First-principles data

## ZrO2, (100) thin film, ~8 Å thick
SCAN results
electron affinity: 3.65 eV